1. Nb8AsP7 (space group Cmm2), +1.6% biaxial strain in the (010) plane: r²SCAN V/N 16.5 Å3/atom
2. Zr2MoAu (space group Fm-3m): r²SCAN V/N 19.1 Å3/atom